{"formula": "Ca3Ag8Zn3", "sg": "Immm", "xc": "r2SCAN meta-GGA", "spectral reflectance R(λ) at 450 nm [%]": 75, "spectral reflectance R(λ) at 550 nm [%]": 79, "spectral reflectance R(λ) at 633 nm [%]": 81, "spectral reflectance R(λ) at 650 nm [%]": 82}
{"formula": "CaRh6Ge3Sb", "sg": "P-6m2", "xc": "r2SCAN meta-GGA", "spectral reflectance R(λ) at 450 nm [%]": 48, "spectral reflectance R(λ) at 550 nm [%]": 50, "spectral reflectance R(λ) at 633 nm [%]": 56, "spectral reflectance R(λ) at 650 nm [%]": 57}
{"formula": "LaNiRhSbP", "sg": "P4/nmm", "xc": "r2SCAN meta-GGA", "spectral reflectance R(λ) at 450 nm [%]": 40, "spectral reflectance R(λ) at 550 nm [%]": 39, "spectral reflectance R(λ) at 633 nm [%]": 42, "spectral reflectance R(λ) at 650 nm [%]": 43}
{"formula": "Sc-Ni-Zn compound ScNiZn11", "sg": "C2/m", "xc": "r2SCAN meta-GGA", "spectral reflectance R(λ) at 450 nm [%]": 60, "spectral reflectance R(λ) at 550 nm [%]": 55, "spectral reflectance R(λ) at 633 nm [%]": 56, "spectral reflectance R(λ) at 650 nm [%]": 56}
{"formula": "Bi2SbTe3", "sg": "P-3m1", "xc": "r²SCAN+rVV10", "spectral reflectance R(λ) at 450 nm [%]": 75, "spectral reflectance R(λ) at 550 nm [%]": 71, "spectral reflectance R(λ) at 633 nm [%]": 71, "spectral reflectance R(λ) at 650 nm [%]": 70}
{"formula": "Cr-Rh compound CrRh7", "sg": "Fm-3m", "xc": "r2SCAN meta-GGA", "spectral reflectance R(λ) at 450 nm [%]": 73, "spectral reflectance R(λ) at 550 nm [%]": 79, "spectral reflectance R(λ) at 633 nm [%]": 81, "spectral reflectance R(λ) at 650 nm [%]": 81}
{"formula": "Co-Pt compound CoPt2", "sg": "P-3m1", "xc": "r2SCAN meta-GGA", "spectral reflectance R(λ) at 450 nm [%]": 64, "spectral reflectance R(λ) at 550 nm [%]": 71, "spectral reflectance R(λ) at 633 nm [%]": 70, "spectral reflectance R(λ) at 650 nm [%]": 70}
{"formula": "SrPt2In", "sg": "Pmma", "xc": "r2SCAN meta-GGA", "spectral reflectance R(λ) at 450 nm [%]": 50, "spectral reflectance R(λ) at 550 nm [%]": 55, "spectral reflectance R(λ) at 633 nm [%]": 60, "spectral reflectance R(λ) at 650 nm [%]": 60}
{"formula": "La-Mg-Rh-Ag compound La2Mg4RhAg", "sg": "Amm2", "xc": "r2SCAN meta-GGA", "spectral reflectance R(λ) at 450 nm [%]": 57, "spectral reflectance R(λ) at 550 nm [%]": 61, "spectral reflectance R(λ) at 633 nm [%]": 61, "spectral reflectance R(λ) at 650 nm [%]": 61}
{"formula": "Hf-Bi compound Hf7Bi", "sg": "I4/mmm", "xc": "r2SCAN meta-GGA", "spectral reflectance R(λ) at 450 nm [%]": 49, "spectral reflectance R(λ) at 550 nm [%]": 50, "spectral reflectance R(λ) at 633 nm [%]": 52, "spectral reflectance R(λ) at 650 nm [%]": 53}
{"formula": "La-Pd compound LaPd7", "sg": "Fm-3m", "xc": "r2SCAN meta-GGA", "spectral reflectance R(λ) at 450 nm [%]": 41, "spectral reflectance R(λ) at 550 nm [%]": 45, "spectral reflectance R(λ) at 633 nm [%]": 50, "spectral reflectance R(λ) at 650 nm [%]": 52}
{"formula": "Au-Zn compound Au5Zn", "sg": "Cmmm", "xc": "r2SCAN meta-GGA", "spectral reflectance R(λ) at 450 nm [%]": 46, "spectral reflectance R(λ) at 550 nm [%]": 71, "spectral reflectance R(λ) at 633 nm [%]": 83, "spectral reflectance R(λ) at 650 nm [%]": 84}
{"formula": "Sr-Ca-Rh compound Sr2Ca3Rh2", "sg": "C2/m", "xc": "r2SCAN meta-GGA", "spectral reflectance R(λ) at 450 nm [%]": 50, "spectral reflectance R(λ) at 550 nm [%]": 49, "spectral reflectance R(λ) at 633 nm [%]": 52, "spectral reflectance R(λ) at 650 nm [%]": 52}
{"formula": "Ca-Pt-Cu compound Ca2Pt2Cu", "sg": "C2/c", "xc": "r2SCAN meta-GGA", "spectral reflectance R(λ) at 450 nm [%]": 45, "spectral reflectance R(λ) at 550 nm [%]": 44, "spectral reflectance R(λ) at 633 nm [%]": 46, "spectral reflectance R(λ) at 650 nm [%]": 46}
{"formula": "AuBi2Sb2 (gold bismuth antimonide)", "sg": "C2/m", "xc": "r²SCAN+rVV10", "spectral reflectance R(λ) at 450 nm [%]": 88, "spectral reflectance R(λ) at 550 nm [%]": 89, "spectral reflectance R(λ) at 633 nm [%]": 90, "spectral reflectance R(λ) at 650 nm [%]": 90}
{"formula": "Mg2GaAs (magnesium gallium arsenide)", "sg": "R-3m", "xc": "r2SCAN meta-GGA", "spectral reflectance R(λ) at 450 nm [%]": 43, "spectral reflectance R(λ) at 550 nm [%]": 36, "spectral reflectance R(λ) at 633 nm [%]": 34, "spectral reflectance R(λ) at 650 nm [%]": 34}